a-InGaZnO4 (cooling rate 270 K/ps), Zn atom (bonded to 4 O at 1.92 to 2.14 Å), undefected host, quenched structure no. 6
functional: LAK on r²SCAN geometries
remark: such values missed their lab check; a learned potential made the glass
nuclear quadrupole coupling constant C_Q of ⁶⁷Zn: 24.0 MHz